Tl4TiS4 (P21/c) | r2SCAN+rVV10 | average Bader volume of Tl 29.7 Å3 | average Bader volume of Ti 10.3 Å3 | average Bader volume of S 30.3 Å3
NbMo4Ir5 (P4/mmm, #123) | DFT (r2SCAN) | average Bader volume of Nb 12.7 Å3 | average Bader volume of Mo 12.6 Å3 | average Bader volume of Ir 17.3 Å3
SrMg12 (I4/mmm, #139) | DFT (r2SCAN) | average Bader volume of Sr 23.2 Å3 | average Bader volume of Mg 19.2 Å3
BaAgTaSe4 (P21/m, #11) | r2SCAN+rVV10 | average Bader volume of Ag 21.8 Å3 | average Bader volume of Ba 28.2 Å3 | average Bader volume of Ta 15.2 Å3 | average Bader volume of Se 33.9 Å3
HgIn2Se3S (P1, #1) | r2SCAN+rVV10 | average Bader volume of Hg 26.1 Å3 | average Bader volume of In 20.5 Å3 | average Bader volume of Se 32.6 Å3 | average Bader volume of S 29.8 Å3
CaFeV(P2O7)2 (P1, #1) | r2SCAN+U | average Bader volume of Ca 12.9 Å3 | average Bader volume of Fe 7.4 Å3 | average Bader volume of V 8.0 Å3 | average Bader volume of P 2.8 Å3 | average Bader volume of O 15.5 Å3
Mn3NiRh4 (Pmmm, #47) | DFT (r2SCAN) | average Bader volume of Mn 10.3 Å3 | average Bader volume of Ni 11.0 Å3 | average Bader volume of Rh 16.1 Å3
Ag12Au3Ga (P4/mmm, #123) | DFT (r2SCAN) | average Bader volume of Ag 16.7 Å3 | average Bader volume of Au 19.9 Å3 | average Bader volume of Ga 15.6 Å3